Simulation summary

RbTlGeCl₅Br (space group Imm2)
functional: HSE06 hybrid DFT
average distance between Tl and its 12 nearest neighbours: 3.605 angstrom

Si₃Ge₂Sn (space group I4̄m2), +2.4% uniaxial strain along [001]
functional: DFT (PBEsol)
average volume per atom: 23.2 A^3/atom